Calculated properties

We ran DFT (LDA) on Zr2Ti3N5 (Immm) (remark: doubtful: it includes the strain energy of another functional's geometry) and found that its formation energy per atom is -2.18 eV/atom. When the (010) ordered GaAs0.5Sb0.5 surface (Pmn21, #31) (16.7 Å film) is calculated with DFT-HSE06, the valence band maximum below the vacuum level is 5.03 eV. We ran HSE12s on cadmium selenide (Fm-3m, #225) and found that its computed largest energy gap near the Fermi level is 0.477 eV and its computed HOMO-LUMO energy gap ΔEHL is 0.477 eV. Experiment gives CdSe (hexagonal, P63mc) a band gap of 1.7 eV. When AgSrGe3 (I4mm, #107) is calculated with PET-OMat-S (machine-learned potential) (remark: without LO-TO splitting), the highest phonon wavenumber at q = 0 (without LO–TO splitting) is 207 1/cm. When a neutral zinc-site vacancy (V_Zn) (site 4 of 4) in Zn7Se6Te (Imm2, #44) (28-atom cell, from the pure elements) is calculated with DFT-PBEsol, the ΔEf is 3.10 eV. We ran DFT-r2SCAN on Nb2AlYO8 (C2, #5) (remark: doubtful: the cell and its end members may not have kept one structure) and found that its mixing energy relative to YNbO4 and AlNbO4 in the C2/c structure is 81.78 meV per atom. We ran DFT (LDA) on the (11-20) SnHgS surface (P3m1, #156) (7.9 Å film) and found that its computed lowest direct bandgap is 1.364 eV. When Zn8PdZr3 (Cm, #8) is calculated with r²SCAN+SOC, the average DOS within approximately ±0.4 eV of the Fermi level is 0.562 states/eV per atom. We ran HSE03 on ordered Zr0.8Ti0.2N (I4/m, #87) and found that its computed band gap is 0.00 eV. We ran PET-MAD-S 1.6 (machine-learned potential) on the (110) Cd2Ba surface (Imma, #74) (11.0 Å film) and found that its surface energy σ is 0.64 J m⁻². When a lead atom occupying an aluminum lattice site (Pb_Al) (5-fold site) in Al3MgBa2Ge4 (C222, #21) (1 in 9) is calculated with SOGGA, the average DOS within approximately ±0.4 eV of the Fermi level is 0.336 states/eV per atom. When a neutral nitrogen-site vacancy (V_N) in MoTa5N6 (P-6, #174) (36-atom cell) is calculated with r²SCAN+D3(BJ), the average DOS within approximately ±0.4 eV of the Fermi level is 0.242 states/eV per atom. When the (100) GaIrZr4 surface (I422, #97) (13.2 Å film) is calculated with DFT-PBEsol, the work function is 3.43 eV. When a tin atom occupying a phosphorus lattice site (Sn_P) (site 1 of 4) in GaIn3P2As2 (R3m, #160) (1 in 12) is calculated with DFT-r2SCAN, the substitutional energy is 1.91 eV. We ran DFT-r2SCAN on the (010) In2Ti3Se6 surface (C2/m, #12) (10.6 Å film) and found that its avg. NN distance rNN is 2.579 Å, its separation of the film's two opposite outermost atomic planes is 9.617 Å and its closest atom–atom distance is 2.389 Å. We ran revTPSS on a neutral nitrogen-site vacancy (V_N) (site 6 of 8) in SnGe2Si3N8 (Pm, #6) (28-atom cell, from the pure elements) (remark: doubtful: it includes the strain energy of another functional's geometry) and found that its ΔEf is 2.87 eV.